First-principles data

bronze-phase O$_{2}$Ti, -3% equibiaxial strain in (001) by DFT (PBEsol) → energy relative to the unstrained cell 25.56 meV/atom, mean in-plane stress, positive in tension -11.14 GPa
ordered Mg$_{0.6}$Zn$_{0.4}$O [C2/m, No. 12], -0.8% equibiaxial strain in (001) by PET-OMAD-S (machine-learned potential) → energy relative to the unstrained cell 1.328 meV/atom, mean in-plane stress, positive in tension -2.763 GPa
Te [Pm$\bar{3}$m, No. 221], (001) in-plane biaxial strain of +2%, no out-of-plane cell relaxation by DFT-LDA (remark: doubtful) → energy relative to the unstrained cell 10.15 meV/atom
GeMgSb$_{2}$ [Pna2$_{1}$, No. 33], -1% equibiaxial strain in (001) by DFT (PBEsol) → energy relative to the unstrained cell 1.679 meV/atom, mean in-plane stress, positive in tension -0.842 GPa
Ti2RuFeO6 [R3], -2.25% uniaxial strain along [11-20], other dimensions held by PET-MAD-S 1.6 (machine-learned potential) → energy relative to the unstrained cell 5.054 meV/atom, uniaxial stress, positive in tension -7.491 GPa
Ga7AlP8 [P3m1], -1% biaxial strain in the (0001) plane by PET-MAD-S 1.6+D3(BJ) (machine-learned potential) → energy relative to the unstrained cell 2.524 meV/atom, mean in-plane stress, positive in tension -2.054 GPa
CdMnTe$_{2}$ [P$\bar{3}$m1, No. 164], uniaxially strained by -3% along [0001] by MACE-MPA-0 (machine-learned potential) → energy relative to the unstrained cell 3.203 meV/atom, uniaxial stress, positive in tension -1.252 GPa
AlAs$_{2}$Ga$_{2}$P [C2, No. 5], +2.25% equibiaxial strain in (001) by GFN1-xTB (tight binding) → energy relative to the unstrained cell 5.991 meV/atom, mean in-plane stress, positive in tension 1.817 GPa